PBE+D3(BJ) gives a (110)-oriented surface of CdTe (7.0 Å film) (remark: doubtful: it includes the strain energy of another functional's geometry) a surface energy of 0.4 J/m2. r2SCAN+rVV10 gives a (001)-oriented surface of beta-Sn in I4_1/amd (8.7 Å film) (remark: doubtful: it includes the strain energy of another functional's geometry) a surface energy of 0.8 J/m2. Experimentally, Sn (I41/amd) has a mean surface energy of 0.685 J/m² (solid-vapour, at the melting point). r2SCAN meta-GGA predicts that a (010)-oriented surface of CdHg2Zn2Te5 in Imm2 (4.5 Å film) has a surface energy of 0.2 J/m2. PET-OMat-S (machine-learned potential) predicts that the (110) surface of β-SrSi2 in I41/amd (7.8 Å film) has a surface energy of 0.7 J/m2. GGA-PBEsol gives a (110)-oriented surface of HfTiSi2 in P2_1/m (15.1 Å film) (remark: doubtful: it includes the strain energy of another functional's geometry) a surface energy of 2.3 J/m2. PET-OMat-S (machine-learned potential) gives a (10-10)-oriented surface of Pd6GeSi2 in P-62m (5.7 Å film) a surface energy of 1.4 J/m2. r2SCAN meta-GGA gives the (100) surface of FeCoNi in I4mm (6.1 Å film) (remark: doubtful: it includes the strain energy of another functional's geometry) a surface energy of 2.5 J/m2. GGA-PBEsol predicts that a (11-20)-oriented surface of ZnSiN2 in R-3m (4.2 Å film) has a surface energy of 2.6 J/m2. r2SCAN+rVV10 gives a (100)-oriented surface of CaPd2P2 in I4/mmm (6.2 Å film) (remark: doubtful: it includes the strain energy of another functional's geometry) a surface energy of 1.3 J/m2. GGA-PBE gives the (100) surface of Ga2Al3Sb5 in C2 (19.4 Å film) (remark: doubtful: it includes the strain energy of another functional's geometry) a surface energy of 0.8 J/m2. PET-OMAD-S (machine-learned potential) gives a (0001)-oriented surface of ScSn3 in P6_3/mmc (5.6 Å film) a surface energy of 0.4 J/m2. GGA-PBEsol predicts that a (010)-oriented surface of LiSrSb in Pnma (4.7 Å film) (remark: doubtful: it includes the strain energy of another functional's geometry) has a surface energy of 0.7 J/m2. GGA-PBE gives a (001)-oriented surface of cubic RhSi in P2_13 (4.7 Å film) a surface energy of 1.3 J/m2. WC predicts that a (001)-oriented surface of MoSi2-type Hf2Cu (16.8 Å film) (remark: doubtful: it includes the strain energy of another functional's geometry) has a surface energy of 2.8 J/m2. GGA-PBE predicts that a (100)-oriented surface of PtPdSi2 in Pmn2_1 (5.4 Å film) has a surface energy of 1.3 J/m2. GGA-PBEsol gives a (10-10)-oriented surface of Zr2AlN in P6_3/mmc (8.4 Å film) a surface energy of 2.3 J/m2.